AuCuSn2 (space group R3, No. 146), Ag at the Au position (Ag(Au)) (site 1 of 3), sublattice concentration 1/6 by PET-MAD-S 1.6 (machine-learned potential) -> ΔE_sub 0.52 eV
BeZnS2 (space group P3m1, No. 156), Cl at the S position (Cl(S)) (next to 3 Be and 1 Zn), -3% biaxial strain in the (0001) plane, 1/18 doping by PBE -> ΔE_sub 2.41 eV
Sn2HfGeN4 (space group Cm, No. 8), In at the Ge position (In(Ge)), sublattice concentration 1/4 by SCAN (remark: doubtful: it includes the strain energy of another functional's geometry) -> ΔE_sub 1.29 eV
TiMoN2 (space group P3m1, No. 156), vanadium at the Mo position (site 2 of 2), sublattice concentration 1/8 by r²SCAN -> ΔE_sub -1.20 eV